First-principles data

| formula | space group | system | method | remark | computed direct gap E_g,dir [eV] | experiment |
|---|---|---|---|---|---|---|
| orthorhombic BaIrP | Cmce, No. 64 | (010) surface, t_film = 7.7 Å | HSE06 hybrid DFT | doubtful | 0.246 | - |
| monoclinic CdHgZnSe₃ | Cm, No. 8 | (010) surface, t_film = 6.3 Å | HSE06 hybrid DFT | - | 2.109 | - |
| orthorhombic GaAl₃BAs₅ | Imm2, No. 44 | - | HSE12s | - | 1.430 | - |
| orthorhombic K₂CuNbSe₄ | Fddd, No. 70 | (010) surface, t_film = 6.7 Å | BEEF-vdW | - | 1.791 | - |
| hexagonal NaGeSb | P6₃mc, No. 186 | (101̄0) surface, t_film = 3.5 Å | HSE06 hybrid DFT | - | 0.998 | - |
| orthorhombic In₃N₂P | Imm2, No. 44 | - | HISS | - | 0.318 | - |
| orthorhombic perovskite YGaO₃ | - | (001) surface, t_film = 10.5 Å | HSE03+SOC | - | 4.115 | - |
| monoclinic Ba₂MgO₃ | C2/c, No. 15 | (001) surface, t_film = 6.2 Å | HSE06 hybrid DFT | - | 3.635 | - |
| monoclinic CdHg₄ZnS₆ | Cm, No. 8 | - | HSE06 hybrid DFT | - | 1.008 | - |
| monoclinic Hf₂Zr₂TiSe₁₀ | Cm, No. 8 | - | optPBE-vdW | doubtful: the gap is so narrow that the bands may be crossed or inverted | 0.185 | - |
| orthorhombic Ba₅SSe₄ | Immm, No. 71 | (100) surface, t_film = 6.9 Å | GAM | - | 0.971 | - |
| monoclinic Al₂Ge₂O₇ | P2₁/c, No. 14 | (010) surface, t_film = 14.4 Å | DFT (PBEsol) | - | 3.074 | - |
| tetragonal TlHF₂ | I4/mcm, No. 140 | (100) surface, t_film = 8.8 Å | HSE06 hybrid DFT | - | 4.950 | - |
| CdZn4Te5 | Cm | (010) surface, 6.5 Å film | HSE06 hybrid DFT | - | 2.552 | - |
| trigonal CaSn₂Te₃ | P3̄m1, No. 164 | - | HISS | - | 1.083 | - |
| AgCl | P42/mnm | (110) surface, 22.5 Å film | HSE06 hybrid DFT | doubtful: the cells may differ in a second way, such as a distortion that only some of them made, so their differences needn't come from the stated change | 2.438 | bulk AgCl (Fm-3m): smallest direct gap 5.15 eV (single crystal, direct transition at zone centre) |
| orthorhombic CsCaBr₃ (caesium calcium bromide) | Cmcm, No. 63 | - | HSE12s | - | 5.636 | - |
| LiSnBr3 | R3c | - | HSE06 hybrid DFT | - | 3.618 | - |
| okayamalite (Ca₂B₂SiO₇) | - | (100) surface, t_film = 7.1 Å | GW (G0W0 from r2SCAN) | doubtful | 7.302 | - |
| MgCdSe2 | R-3m | (11-20) surface, 3.9 Å film | HSEsol | - | 2.112 | - |
| Pb2O3 | - | (001) film, about 9 Å thick | r2SCAN meta-GGA | - | 0.988 | - |
| tetragonal La₂AsSb | P4/mmm, No. 123 | (110) surface, t_film = 18.9 Å | TASK | - | 0.411 | - |
| rhombohedral YHBrI | R3m, No. 160 | atomically thin sheet, 2L | HSE06+D3 | - | 4.271 | - |
| rhombohedral Cd₂HgZn₂Se₅ | R3m, No. 160 | (112̄0) surface, t_film = 6.3 Å | HISS | - | 2.564 | - |
| monoclinic KGeF₃ | P2₁/m, No. 11 | (100) surface, t_film = 13.5 Å | HSE06 hybrid DFT | - | 4.861 | - |
| monoclinic BaC₂ (barium acetylide) | C2/c, No. 15 | - | r2SCAN meta-GGA | - | 2.418 | - |
| Sn5HgSe6 | C2/m | (010) surface, 12.5 Å film | DFT (PBEsol) | - | 0.554 | - |
| monoclinic Sn₂TeSe₆ | C2/m, No. 12 | atomically thin sheet, number of layers: 1 | TASK | - | 1.659 | - |
| tetragonal Cd₅S₄Se | I4̄, No. 82 | (100) surface, t_film = 4.6 Å | HSE06 hybrid DFT | - | 2.688 | - |
| tetragonal KLi₂F₃ | I4/mmm, No. 139 | (100) surface, t_film = 3.8 Å | DFT (PBEsol) | - | 6.010 | - |
| SrSnS2 | P21/m | - | HSE06 hybrid DFT | - | 0.946 | - |
| Cs2Cd2SPo2 | C2/m | (010) surface, 9.4 Å film | HISS | - | 2.405 | - |